Simulation summary

compound  system  method  net spin on the atom (in its Voronoi cell) [electrons]
4H-carborundum  complex of a vanadium atom occupying a Si lattice site and a Ge atom occupying a Si lattice site, 4H polytype, charge 0, spin 1/2, on the hexagonal site of Si and the quasi-cubic site of Si, about Cs symmetry, nucleus: Si with 4 C at 1.86 to 1.89 Å, 3.13 Å from the atom with the most spin, mean of 2 alike  DD-PBE0 on HSE06 geometries  0.009